Calculated properties

Calculations on Bi$_{3}$GaAl$_{2}$Rb$_{3}$H$_{3}$ (#146) with HSE06 (remark: doubtful: two programs disagree under PBEsol) yield a shortest H–neighbor distance in the first coordination shell of 1.642 Å and a longest H bond length in the first coordination shell of 1.654 Å. Calculations on lithium hydroselenide (LiHSe) (#9) with HSE06 yield a shortest H–neighbor distance in the first coordination shell of 1.467 Å and a longest H bond length in the first coordination shell of 1.467 Å. With r2SCAN, we obtain for KHS (P21/m) a shortest H–neighbor distance in the first coordination shell of 1.345 Å and a longest H bond length in the first coordination shell of 1.345 Å. With r2SCAN, we obtain for ordered Cs$_{0.5}$Rb$_{0.5}$H$_{2}$N (#6) a shortest H–neighbor distance in the first coordination shell of 1.024 Å and a longest H bond length in the first coordination shell of 1.025 Å.